Calculated properties

vdW-DF-C09 predicts that AuCuO4 in Amm2 has a density of states N(E) averaged over approximately EF ± 0.2 eV of 0.592 states/eV per atom.